{"formula": "diamond (carbon)", "case": "nearest-neighbor B(C)–O(C) pair, charge -2, C1 symmetry, atom: the defect's O, with 1 C and 1 B as neighbours", "xc": "r2SCAN meta-GGA", "bond angle θ(C-O-B) [°]": 127}